DFT results

rev-vdW-DF2 predicts that the band of the rock of CH3 bonded to Si (the highest in wavenumber of 3 such; 3 modes per cell) at the reacting site after the step O-H* + SiMe3(NMe2) → O-SiMe3* + HNMe2 on Ge(100)-(2×1), with one OH and one H on each dimer, and every OH on the same side of the row (1.3 nm² cell) (remark: not checked against measurements; the product may have lower forms) has a per-cell infrared absorption intensity for light polarized normal to the surface of 9.3 km/mol. r2SCAN+rVV10 predicts that the band of the Si-N stretch of NH bonded to Hf and Si (mixed with the motion of the slab's own bonds; bend of NH bonded to Hf and Si; one mode per cell) at the reacting site after the step N-H* + Hf(NEtMe)4 → N-Hf(NEtMe)3* + HNEtMe on α-cristobalite SiO2(101) with 4.9 NH2 per nm² (1.6 nm² cell) (remark: not checked against measurements; one of several forms of this termination; the product may have lower forms) has a per-cell infrared absorption intensity for light polarized normal to the surface of 160 km/mol. r2SCAN+rVV10 gives the band of the antisymmetric C-H stretch of CH3 bonded to Si (2 modes per cell) at the reacting site after the step SiH3CH3(g) → SiH2CH3* + H* (at neighbouring atoms of two dimers in one row (bare Ge and bare Ge)) on clean Si(001)-(2×1) surface (simulation cell of 2.4 nm²) (remark: not checked against measurements; this method's intensities are noisy on Si and Ge, and weak ones by twofold or more; the product may have lower forms) a per-cell infrared absorption intensity for light polarized normal to the surface of 0.5 km/mol. rev-vdW-DF2 gives the band of the O-H stretch of hydrogen-bonded OH bonded to two Hf (the lower in wavenumber of 2 such; one mode per cell) at the reacting site after the step O-H* + SiMe3(NMe2) → O-SiMe3* + HNMe2 on hydroxylated (001) surface of monoclinic HfO2 with 7.6 bridging OH groups per nm² (simulation cell of 1.1 nm²) (remark: not checked against measurements; the product may have lower forms) a per-cell infrared absorption intensity for light polarized normal to the surface of 4.8 km/mol.